Computed values

According to ωB97M-V/SMD//B3LYP-D4, the second transition state in the aqueous oxidation of the Si-Si bond of SiH2(NH2)-SiH3 (a cluster model of silicon-rich nitride) by HO2⁻ (3 further explicit waters, etchant at 1 mol/L, multistep oxidation; at this point: Si-O forms and Si-O breaks) has a Si-Si Wiberg bond order (bond to the leaving group) of 0.96, an intrinsic atomic orbital charge on the central Si of 0.75 e, an intrinsic atomic orbital charge on the leaving Si of 0.42 e and a Si-O Wiberg bond order (forming bond) of 0.04.
At the ωB97M-V/SMD//B3LYP-D4 level, the third transition state in the aqueous cleavage of the Si-Si bond of SiF3-SiH2SiH3 (a cluster model of silicon) by F⁻ (3 further explicit waters, etchant at 1 mol/L, associative path; at this point: Si-Si breaks) shows a Si-Si Wiberg bond order (bond to the leaving group) of 0.12, an intrinsic atomic orbital charge on the central Si of 2.03 e and an intrinsic atomic orbital charge on the leaving Si of -0.35 e.
According to ωB97M-V/SMD//B3LYP-D4, the second intermediate in the aqueous cleavage of the Si-Si bond of SiH2(SiH3)-SiH3 (a cluster model of silicon) by OH⁻ (1 further explicit water, etchant at 1 mol/L, associative path; at this point: with the bond broken and a new group on the center) has a Si-Si Wiberg bond order (bond to the leaving group) of 0.03, an intrinsic atomic orbital charge on the central Si of 0.84 e, an intrinsic atomic orbital charge on the leaving Si of -0.25 e and a Si-O Wiberg bond order (new bond) of 0.76.
According to ωB97M-V/SMD//B3LYP-D4, the intermediate in the aqueous oxidation of the Si-Si bond of Si(OH)3-Si(SiH3)(GeH3)2 (a cluster model of SiGe) by H2O2 (3 further explicit waters, etchant at 1 mol/L, multistep oxidation; at this point: adduct) has a Si-Si Wiberg bond order (bond to the leaving group) of 0.79, an intrinsic atomic orbital charge on the central Si of 1.58 e and an intrinsic atomic orbital charge on the leaving Si of -0.18 e.